DFT results

Within rVV10, BiSeCl (space group P21/m) is found to have a mean Bi-site bond distance (CN = 6) of 2.933 Å.

Within DFT-r2SCAN, TaNb₃BiN₃ (tantalum niobium bismuth nitride) (space group Cm, monoclinic) is found to have a mean Bi-site bond distance (CN = 6) of 3.048 Å.

In₂GaAsBi₂ (space group Cm, monoclinic) was studied in DFT-r2SCAN, where its mean Bi-site bond distance (CN = 6) equals 3.121 Å.

Within r2SCAN+D3(BJ), Bi₄SSeTe₄ (space group Pm, monoclinic) is found to have a mean Bi-site bond distance (CN = 6) of 3.090 Å.